Computed values

bare C54-TiSi2(001), surface Si atom (bonded to Si and 4 Ti, and to Al of the adsorbate; 0.2 Å below the adsorbate-free surface's top heavy atom) beside reacted AlCl3 (inserted into a surface bond), coverage 0.64 per nm² / r²SCAN+rVV10 (remark: the thin slab distorts; the surface is metastable, as it has a lower form; other products may be lower) / Si-Si bond distance: 2.36 angstrom / shortest Si–Ti bond length: 2.57 angstrom / longest Si–Ti bond length: 2.86 angstrom / silicon–aluminum bond distance to the adsorbate: 2.65 angstrom
bare Si(100), with buckled dimers (p(2×2)), surface Si atom (bonded to 3 Si, and to C of the adsorbate; 0.4 Å below the adsorbate-free surface's top heavy atom) beside intact adsorbed acetone, coverage 0.85 per nm² / r²SCAN+rVV10 / Si-Si bond distance: 2.34 angstrom / silicon–carbon bond distance to the adsorbate: 1.99 angstrom
Si0.5Ge0.5(100)-(2×1), with one H on each dimer atom, surface Si atom (bonded to Si and Ge, and to 2 F of the adsorbate; 0.6 Å below the adsorbate-free surface's top heavy atom) beside reacted ClF3 (split into Cl (on Si) and 3 × F (on Si)), coverage 0.82 per nm² / r²SCAN+rVV10 (remark: one random arrangement of the alloy; other products may be lower) / Si-Si bond distance: 2.36 angstrom / Si–Ge bond length: 2.40 angstrom / shortest surface–adsorbate Si–F distance: 1.61 angstrom / largest Si(surface)–F(adsorbate) bond distance: 1.62 angstrom